{"compound": "In5PAs4", "space_group": "I-4", "system": "-3% uniaxial strain along [100]", "method": "DFT-LDA", "average volume per atom [Å³/atom]": 27}